Task: estimate the r2SCAN result for Ta4CoNi [I422].
Answer: bulk modulus B0 235 GPa

Q: What does r2SCAN+rVV10 give for C16H20MnN8O6 [P-1]?
A: The bulk modulus B0 is 22 GPa.

Task: estimate the r2SCAN result for Ca2Os3B5 [C2].
Answer: bulk modulus B0 162 GPa

Q: What does r2SCAN give for VWAl [P3m1]?
A: The bulk modulus B0 is 207 GPa.